HSE06 (partly with r2SCAN force constants) + T-matrix predicts that Pt on In's site in bixbyite In2O3 (Ia-3) (S6-symmetric In site, charge +1) (remark: not checked against measurements; the defect's scattering is probably a little low; a charged defect's resonance can depend on the cell's size) has a lowest frequency of resonant phonon scattering, identified from phase shifts, sharp or broad of 3.9 THz.
PBEsol on HSE06 geometries predicts that hafnium at the zirconium position paired with nitrogen at the oxygen position in m-ZrO₂ (charge +2, spin 1/2, on the O site with 3 Zr at a mean 2.09 Å, about C1 symmetry, nucleus: Zr with 7 O at 2.07 to 2.31 Å, 3.15 Å from the atom with the most spin) (remark: the isotropic part lacks core polarization) has an anisotropic component (A∥ − A_iso)/2 of the ⁹¹Zr hyperfine tensor of -2.28 MHz.
HSE06-D3(BJ)//r2SCAN+rVV10 gives the reaction Zn* + 2 F* + THF(g) → Zn vacancy + ZnF2(THF)(g) at a top Zn atom (originally bonded to 5 F) on ZnF₂(110) (1.65 nm² cell) (remark: not checked against measurements) an energy change of the overall reaction per etched atom of 2.79 eV.
DD-r2SCAN gives N on O's site next to Ti on Mg's site in MgO (Fm-3m) (in its lowest form at each charge) (remark: not checked against measurements) a transition level ε(-/0) measured from the VBM of 7.20 eV, a pressure coefficient of ε(0/-1) − EV of 26 meV/GPa and a rate of change with pressure of EC − ET for the (0/-1) level of 39 meV/GPa.
HSE06 predicts that nitrogen at the oxygen position paired with interstitial hydrogen in β-Ga₂O₃ (on the O site with 3 Ga neighbours at a mean 1.87 Å, net spin 0 μB at charge +2 and 1 μB at charge +1, in a metastable form at charge +1) (remark: one charge is never the lowest (negative U); the pair isn't bound at some charges) has a transition level ε(+/2+) measured from the VBM of 1.38 eV and a transition level ε(+/2+) measured down from the CBM of 2.82 eV.
r²SCAN gives carbon at the arsenic position paired with an arsenic monovacancy in zincblende AlAs (No. 216) (charge +2, Cs symmetry, local vibrational mode: the 8th highest of 8, mostly of atoms other than the defect's C, in a phonon gap) (remark: its lab check passed, but had no case like this; the structure may be metastable in r2SCAN) a ¹²C→¹³C isotope shift of the harmonic frequency for the defect's C atom of -0.8 cm⁻¹.
r2SCAN+rVV10 predicts that the band of the antisymmetric Zn-O stretch of O bonded to Hf and two Zn (one mode per cell) at the reacting site after the step O-H* + O-HfCl3* → (O)2HfCl2* + HCl (earlier: HfCl4 binds at O-H and loses Cl as HCl) on a-InGaZnO₄ terminated by OH at an areal density of 6.9 nm⁻² (1.2 nm² cell) (remark: one small patch, and a learned potential made the glass; the product may have lower forms) has a mean length of the bonds involved in the stretch of 1.961 Å and a Cartesian harmonic force constant k coupling the two atoms along their bond of 5.9 eV/Å².
rev-vdW-DF2 gives the reaction Al(CH3)* + H* → Al* + CH4* on Al/Cu-terminated η2-CuAl(001) (axes b < c < a) (remark: this method missed its lab check; a lower minimum lies just before the saddle) a barrier height from the separately adsorbed reactants of 1.37 eV.
PBEsol ΔSCF on r2SCAN+rVV10 geometries predicts that a C atom (bonded to 3 H and Al; C-Al 1.98 Å) of intact adsorbed AlMe3 on bare, unpassivated (001) surface of the monoclinic polymorph of HfO₂ (coverage 0.95 per nm²) (remark: its lab check passed, but had no case like this; the surface is metastable, as it has a lower form; at best metastable, as a reacted form is lower) has a C 1s binding energy (referenced to the vacuum level of the adsorbate-free surface, calibrated to one measured line) of 288.60 eV.
rev-vdW-DF2 gives AlH(CH₃)₂* on Al/Co-terminated CoAl(110) precovered with 14.3 Al*/nm² (0.91 nm² cell) (remark: this method missed its lab check on clean surfaces; it may split as it lands; an adsorbed state may be short-lived) a coverage-induced change in adsorption energy from the clean surface (positive if weaker) of 0.82 eV.
HSE06 on r2SCAN geometries gives an O atom (neighbours Ga at 1.85 Å (which has 4 O), In at 2.13 Å (3 O), In at 2.14 Å (5 O); 3.47 Å from the defect) at an O vacancy holding one H (charge 0; as H on metal; the missing O was bonded to 2 In and 1 Ga; nearest metals Ga at 1.8 Å, In at 2.4 Å, In at 2.5 Å, Ga at 3.1 Å and Zn at 3.2 Å) in amorphous mixed oxide of indium, gallium and zinc in the atomic proportions 3:1:2 (remark: not checked against measurements; a learned potential made the glass; it may ionize in a larger cell; this form is never the stable one in HSE06) a ¹⁷O a_iso of -107 MHz, a ¹⁷O HFC tensor principal value of least magnitude of -97.0 MHz, a ¹⁷O hyperfine principal value (intermediate in magnitude) of -98.0 MHz and a principal value of A(¹⁷O) with the largest magnitude of -126 MHz.
TASK on r2SCAN+rVV10 geometries predicts that the W/o-HfO₂/W stack in short circuit ((001)-oriented Pca2_1 film, (110)-oriented metal) (8 cation planes thick, bcc W strained to fit the film, abrupt single-domain model, polarization counted from cubic fluorite, with 1/2 O added and 1/2 H added for each outermost cation at its top interface, polarized toward the top interface) (remark: the same calculation in HSE06 missed its lab check) has an electron Schottky barrier height with polarization pointing away from the interface of 2.27 eV, a φBn at the interface where P points from the film into the electrode of 2.56 eV, a hole barrier height for polarization directed away from the interface of 3.57 eV and a hole Schottky barrier height with polarization pointing toward the interface of 3.28 eV.
r2SCAN+rVV10 predicts that a (2̄01)-cut slab of θ-Al₂O₃ (C2/m) with 6 cationic layers and vacuum on both sides (indexed on a 11.8 × 2.9 × 5.6 Å cell, 2×1 cell, with 2 HF taken up on each face per 41 Å² cell) (remark: not checked against measurements; sensitive to the arrangement of H; the k-mesh can miss a band edge) has a VBM depth below the mean vacuum level of the two faces of 6.52 eV, an E_vac − E_CBM averaged over both faces of 1.30 eV and a calculated VBM–CBM gap (counting any surface states) of 5.23 eV.
ωB97X-D3(BJ) gives the product complex of the gas-phase protolysis ScH2Br + H2 → ScH3 + HBr (singlet) a ΔS with respect to the free reactants at 298 K and 1 bar of -84.0 J/(mol K) and a Hirshfeld charge of the first reactant fragment of 0.11 e.
r²SCAN predicts that amorphous indium gallium tin oxide (In:Ga:Sn = 4:1:1 in atomic ratio) with interstitial hydrogen (charge -1, with H bonded to In at 1.84 Å, In at 1.94 Å, and 2.50 Å from the nearest O) (remark: a learned potential made the glass; this method's wavenumbers just missed their lab check) has a highest hydrogen mode frequency, harmonic of 1468 cm⁻¹ and a q_Bader(H) of -0.42 e.
rev-vdW-DF2 predicts that the band of the skeletal bend at N bonded to two C and Hf (mixed with the skeletal bend at Hf bonded to N and four O; one mode per cell) at the reacting site after the step O-H* + (O)2Hf(NEtMe)2* → (O)3Hf(NEtMe)* + HNEtMe (earlier: Hf(NEtMe)4 binds at O-H and loses NEtMe as HNEtMe, then the grafted group loses NEtMe as HNEtMe to another O-H) on amorphous SiO2 with 4.1 OH per nm² (1.5 nm² cell) (remark: such values missed their lab check in r2SCAN+rVV10; one small patch, and a learned potential made the glass; the product may have lower forms) has a harm. freq. of 416 cm⁻¹.
harmonic transition-state theory on rev-vdW-DF2 gives the reaction Pt(CH2CHCH2)2* → Pt(CH2CHCH2)(CH2CHCH)* + H* on Si-terminated PtSi(011) (axes b < a < c) precovered with 5.7 Cl per nm² (1.58 nm² cell) (remark: this method missed its lab check on clean surfaces' barriers; the layer rearranges into a higher form than its reference, and a lower one may exist; the barrier may be too low, as DFT didn't follow the whole path; may be too fast, as any rise to the separated fragments isn't counted) a log10 of the forward rate constant in s⁻¹ at 200 °C of 4.2, a log10 of the forward rate constant in s⁻¹ at 300 °C of 5.7, a log10 of the forward rate constant in s⁻¹ at 400 °C of 6.8 and a log10 of the reactive sticking probability at 300 °C, assuming no blocking by the layer of -8.0.
B2GP-PLYP-D3(BJ)//ωB97X-D3(BJ) gives the gas-phase dissociation InCl2(hfac) → InCl(hfac) + Cl (hfac: hexafluoroacetylacetonato) (remark: not checked against measurements) a bond dissociation energy at 0 K of 3.82 eV.
RPBE//r2SCAN+rVV10 predicts that the reaction S(g) → S(surface) on S-adsorbed Mo(211) (θ = 6.2 S/nm², initially adsorbate-free surface) (0.97 nm² cell) (remark: r2SCAN+rVV10 missed its lab check; r2SCAN+rVV10's magnetism here may be an artefact) has an avg. reaction energy, zero to current coverage of -5.31 eV.
r2SCAN+rVV10 gives a freestanding (001) film of orthorhombic TiO₂ (brookite, space group Pbca) with a thickness of 6 cation layers (indexed on a 9.2 × 5.4 × 5.1 Å cell, with 1 × (3 O replaced by 2 N) on each face per 50 Å² cell) (remark: not checked against measurements) an effective coordination number (ECoN) of cation layer 1, counted from the surface (average of the two surfaces) of 4.3, an effective coordination number (ECoN) of cation layer 2, counted from the surface (average of the two surfaces) of 5.7 and an effective coordination number (ECoN) of cation layer 3, counted from the surface (average of the two surfaces) of 5.7.
r2SCAN ΔSCF on r2SCAN+rVV10 geometries gives an N atom (in C6H18N3Sn; bonded to 2 C and Sn, and to Ge of the surface; one of 2 alike) of reacted Sn(NMe2)4 (split into C6H18N3Sn (on Ge) and C2H6N (on Ge)) on p(2×2) asymmetric-dimer reconstruction of clean Ge(100) (coverage 0.78 per nm²) (remark: its lab check passed, but had no case like this; other products may be lower) a N 1s binding energy (referenced to the vacuum level of the adsorbate-free surface, calibrated to one measured line) of 403.61 eV.
harmonic transition-state theory on optB88-vdW//rev-vdW-DF2 gives the reaction SiN(CH3)2* + H* → HN(CH3)2* + Si* on Si-terminated ZrSi2(021) (axes c < a < b) (remark: the same calculation in rev-vdW-DF2 missed its lab check on barriers; the saddle is only one stage's, and another may be higher; DFT didn't follow the whole path) a 200 °C forward rate constant per site at unit coverages, log10(k/s⁻¹) of -6.0, a 300 °C forward rate constant per site at unit coverages, log10(k/s⁻¹) of -2.9, a 400 °C forward rate constant per site at unit coverages, log10(k/s⁻¹) of -0.6 and a log10 of the backward rate constant in site⁻¹ s⁻¹ at 300 °C and unit coverages of 3.7.
PBEsol gives a (331)-oriented Ni surface (No. 225) (unreconstructed, vicinal to (111)) (remark: not checked against measurements) a surface energy σ of 2.65 J m⁻². Measurements on Ni (Fm-3m) find a mean surface energy of 1.94 J/m² (at melting point, in vacuum, zero creep).
HSE06 gives antimony at the lanthanum position in hexagonal La₂O₃ (No. 164) (net spin 1 μB at charge +1 and 0 μB at charge 0) (remark: one charge is never the lowest (negative U); such barriers missed their lab check, and real ones can be far lower) a classical barrier for electron capture at charge state +1 (configuration-coordinate diagram) of 0.97 eV and a non-radiative electron-capture barrier by Marcus theory, starting from charge state +1 of 1.07 eV.
r²SCAN predicts that a Zn atom (bonded to 4 O; 3.51 Å from the defect) at interstitial H (charge -1; as H on metal; nearest metals Zn at 1.7 Å, Zn at 1.9 Å, In at 2.3 Å, Zn at 2.5 Å and Zn at 3.1 Å) in amorphous In-Ga-Zn oxide (In:Ga:Zn = 5:1:6) (remark: not checked against measurements; a learned potential made the glass; usually not the lowest form at this charge; includes a lasting rearrangement of the glass; without the cell's charged background, about 0.2 eV higher per unit of positive charge; with the core hole its sign may differ) has a Zn 1s binding energy shift in the initial-state approximation, relative to the Zn mean in the pristine film of -0.50 eV and an initial-state ΔBE(Zn 1s) vs. the same atom without the defect of -0.13 eV.
HSE06 gives iron at the gallium position paired with phosphorus at the nitrogen position in hexagonal GaN (charge +1, spin 2, about C3v symmetry, nucleus: Ga with 3 N at 1.92 to 1.93 Å and 1 P at 2.26 Å, 3.71 Å from the atom with the most spin, mean of 3 alike) (remark: may be spin-contaminated) a nuclear quadrupole coupling constant (NQCC) of gallium-69 of 19.6 MHz, an asymmetry of the EFG tensor of 0.47, a ∫(ρ↑ − ρ↓) dV over the atom's Voronoi cell of 0.009 electrons, a s-orbital spin population in the atom's PAW sphere of 0.002 electrons and a p-projected spin magnetization within the atom's PAW sphere of 0.008 electrons.
PBEsol ΔSCF on r2SCAN+rVV10 geometries gives a C atom (bonded to 3 H and C; 1.6 Å above the adsorbate-free surface's top heavy atom) of intact adsorbed AlEt3 on β-Si₃N₄(0001) surface with 6.0 F and 6.0 NH per nm² (coverage 0.67 per nm²) (remark: not checked against measurements; at best metastable, as a reacted form is lower) a C 1s core-level shift with respect to C bound to 3 H and one C in gas-phase triethylaluminum of -1.00 eV.
r2SCAN+rVV10 gives a wurtzite Al₀.₆₇Sc₀.₃₃N(0001) film sandwiched between Ti-terminated TiN(111) electrodes under short-circuit conditions (8 cation planes thick, ordered alloy with zigzag chains of the rarer cation, rock-salt TiN strained to fit the film, abrupt single-domain model, with Sc in place of all the outermost cations at its top interface, polarized toward the top interface) (remark: the same calculation in HSE06 missed its lab check; the electrode is strained by up to 5.6%) an electron Schottky barrier height with polarization pointing away from the interface of 0.57 eV, a φBn at the interface where P points from the film into the electrode of 1.47 eV, a hole barrier height for polarization directed away from the interface of 2.74 eV and a hole Schottky barrier height with polarization pointing toward the interface of 1.84 eV.
rev-vdW-DF2 gives a cluster of 2 Al atoms on a single layer of 1T-SnS₂ (unreacted with the surface) (remark: the same calculation in r2SCAN+rVV10 missed its lab check; rests on an intact structure that is metastable against reacting with the surface) a relative energy of the upright or heaped isomer with respect to the flat-lying isomer of 0.71 eV.
r2SCAN+rVV10 on rescaled rev-vdW-DF2 geometries gives subsurface interstitial H under the N-terminated ε-TaN(10-11) surface (1.2 H atoms/nm², most stable site up to 2.15 Å deep) (remark: the same calculation in rev-vdW-DF2 missed its lab check on pure metals) a hydrogen absorption energy E_abs referenced to gas-phase 1/2 H₂ (negative values are exothermic) of 0.34 eV and an energy difference ΔE with respect to H at the surface adsorption site of 1.36 eV.
a mean-field microkinetic model on optB88-vdW//rev-vdW-DF2 (worse than guessing on published processes) predicts that thermal ALD of NiSi on Ni/Si-terminated NiSi(111) from Ni(dmap)2, then SiCl4, then H2 (doses: 10 Pa for 2 s then 100 Pa for 10 s then 100 Pa for 10 s, with 5 s purges, dmap: 1-dimethylamino-2-propoxide) (remark: this model missed its lab check; the precursor already loosens a ligand as it lands; the model has no sink for the precursor's carbon, so any that stays limits growth; saturation is unsure, as dense layers rebuild the surface; no growth of NiSi, with solid C favoured; that may be false, as this functional puts deposition too far uphill) has a net Ni loading per cycle at T = 200 °C of 0.0097 atoms/nm².
HSE06-D3(BJ)//r2SCAN+rVV10 predicts that the ligand transfer Cl* + CH3COOH → CH3COO* + HCl, which hands CH3COO to a top Ni atom (originally bonded to 5 Cl) on NiCl2(10-14) (1.44 nm² cell) (remark: not checked against measurements) has an E_ads before reaction (negative = bound) of -0.95 eV, a reaction energy from the separated reactants to the separated products of 0.38 eV, an energy of the adsorbed products relative to the separated reactants, before desorption of 0.27 eV and a product desorption energy of 0.11 eV.